Sn2Hf3B3 [P-6m2] | PBEsol | G: 109 GPa | modulus of elasticity: 262 GPa
Ag2Sm5Sb [I4/mcm], (211) surface | r²SCAN+rVV10 | surface energy γ: 1.19 J m⁻²
In7Te8Cl5 [P1] | r²SCAN+rVV10 | formation energy: -0.68 eV per atom
Zr3Ga2N2 [R-3m] | r2SCAN | theoretical bandgap: 0.00 eV